DFT results

CdIn2Se4 (space group I-42m) by derived from perturbation theory for the dielectric response (r2SCAN) -> maximum principal refractive index n_max 2.62, mean Born dynamical charge on In 2.80 e
BiSbSe2Te (space group R3m, no. 160) by derived from perturbation theory for the dielectric response (r2SCAN) -> maximum principal refractive index n_max 4.96, mean Born dynamical charge on Bi 4.77 e